Calculations on tetragonal Bi2La (#129) with SG4 (remark: doubtful: it includes the strain energy of another functional's geometry) yield a ΔH_f of -0.71 eV/atom.